Computed values

According to HSE06 on r2SCAN geometries, an O atom (bonded to 1 In and 2 Ga; 2.91 Å from the defect) at interstitial H (charge +1; as a hydroxyl; nearest metals Ga at 2.5 Å, Zn at 2.5 Å, Ga at 2.7 Å, Ga at 3.4 Å and In at 3.4 Å) in amorphous InGaZnO4 (cooled at 270 K/ps) (remark: such values missed their lab check; a learned potential made the glass) has a quadrupole coupling C_Q of ¹⁷O of 6.20 MHz.
According to r2SCAN, an O atom (bonded to 1 In and 2 Ga; 2.84 Å from the defect) at an O vacancy holding one H (charge -1; as H on metal; the missing O was bonded to 1 In, 1 Ga and 1 Zn; nearest metals In at 2.0 Å, Zn at 2.1 Å, Ga at 2.6 Å, Ga at 3.2 Å and Zn at 3.5 Å) in amorphous In-Ga-Zn oxide (In:Ga:Zn = 1:2:1) (remark: such values missed their lab check; a learned potential made the glass; metals trap two of the electrons, and in HSE06 such forms are almost never as stable as charge +1; includes a lasting rearrangement of the glass) has a quadrupole coupling C_Q of ¹⁷O of 4.77 MHz and a field-gradient asymmetry η of 0.68.
At the HSE06 on r2SCAN geometries level, an O atom (bonded to 2 In and 1 Ga; 3.29 Å from the defect) at interstitial H (charge +1; as a hydroxyl; nearest metals In at 2.6 Å, Ga at 2.8 Å, In at 2.8 Å, Ga at 3.0 Å and Ga at 3.0 Å) in a-InGaO (In:Ga = 1:1) (remark: such values missed their lab check; a learned potential made the glass) shows a quadrupole coupling C_Q of ¹⁷O of 5.89 MHz.
According to r2SCAN with semicore states, an O atom (bonded to 1 In, 1 Ga and 2 Zn at 1.89 to 2.15 Å) in In-Ga-Zn oxide (amorphous, 1:1:2 metal atomic ratio) (quenched sample no. 5, free of defects) (remark: such values missed their lab check; a learned potential made the glass) has a quadrupole coupling C_Q of ¹⁷O of -3.03 MHz.
At the HSE06 on r2SCAN geometries level, an O atom (bonded to 3 In; 3.75 Å from the defect) at interstitial H (charge +1; as a hydroxyl; nearest metals In at 2.9 Å, In at 2.9 Å, In at 2.9 Å, In at 3.1 Å and In at 3.1 Å) in amorphous In₂O₃ (remark: such values missed their lab check; a learned potential made the glass) shows a quadrupole coupling C_Q of ¹⁷O of 6.19 MHz.
According to LAK on r2SCAN geometries, an O atom (bonded to 4 In at 2.12 to 2.25 Å) in a-InGaO (In:Ga = 3:1) (quenched sample no. 3, free of defects) (remark: such values missed their lab check; a learned potential made the glass; the sign means little, as η is near 1) has a quadrupole coupling C_Q of ¹⁷O of -1.39 MHz.
According to r2SCAN with semicore states, an O atom (bonded to 1 In, 1 Ga and 1 Zn at 1.84 to 2.22 Å) in amorphous In-Ga-Zn oxide (In:Ga:Zn = 1:3:2) (defect-free, quenched sample 3) (remark: such values missed their lab check; a learned potential made the glass) has a quadrupole coupling C_Q of ¹⁷O of 4.96 MHz.
At the r2SCAN level, an O atom (bonded to 3 In and 1 Zn at 1.94 to 2.25 Å) in In-Ga-Zn oxide (amorphous, 3:1:2 metal atomic ratio) (quenched sample no. 4, free of defects) (remark: such values missed their lab check; a learned potential made the glass) shows a quadrupole coupling C_Q of ¹⁷O of 1.35 MHz and a field-gradient asymmetry η of 0.72.